Calculated properties

GaN(10-10), with one NH2 on each top Ga and one H on each top N, band of the N-H stretch of weakly hydrogen-bonded NH bonded to three Ga (one mode per cell) at the reacting site after the step N-H* + HfCl4 → N-HfCl3* + HCl, 1.0 nm² cell / r²SCAN+rVV10 (remark: the product may have lower forms) / mean length of the stretching bonds: 1.025 Å / Cartesian force constant between the bond's two atoms (along the bond): 37.7 eV/Å² / hydrogen-bond length from H to Cl: 2.44 Å